scandium trialuminide (Pm-3m), randomly distributed Al_Sc substitutional defects, 5.8 defects per 100 lattice sites, i.e. 23% of the Sc sublattice / r²SCAN on PBEsol geometries / approximate Sc share of the projected DOS at the Fermi level 61 % / approximate Al share of the projected DOS at the Fermi level 39 %
Si(111) whose top-layer Si atoms each carry one H, etch step (*Si)SiH2F + HF(g) → *SiH + SiH2F2(g) (HF breaking the last Si-Si back bond), surface area of 1.15 nm² per cell / HSE06-D3(BJ)//r²SCAN+rVV10 (remark: not checked against measurements) / binding energy of the reactant on the surface before reaction (negative if bound) -0.28 eV / net reaction energy including product desorption, relative to the separated reactants -1.04 eV / ΔE from separated reactants to adsorbed products, prior to desorption -1.18 eV / desorption energy of the volatile product 0.15 eV
rutile tin dioxide, Ga_Sn, charge +1, spin 1, about C2v symmetry, nucleus: O with 1 Ga at 1.98 Å and 2 Sn at 2.09 Å, 2.8 Å from the atom with the most spin, mean of 2 alike / PBEsol on HSE06 geometries (remark: not a gapped ground state in this method) / a_iso(¹⁷O) -1.06 MHz / uniaxial hyperfine constant b of the oxygen-17 nucleus (A∥ = a + 2b) -5.30 MHz / ¹⁷O quadrupolar coupling constant C_Q 5.32 MHz / local spin population from Voronoi analysis 0.093 electrons
Pbca-HfO2 (antipolar orthorhombic polymorph), -3% biaxial strain relative to the polar phase's (111) plane, lowest-energy orientation for this phase / r²SCAN+rVV10 (remark: not checked against measurements) / shortest axis of the pseudocubic unit cell 4.942 angstrom / pseudocubic lattice parameter b_pc, with a_pc ≤ b_pc ≤ c_pc 4.994 angstrom / longest pseudocubic axis 5.161 angstrom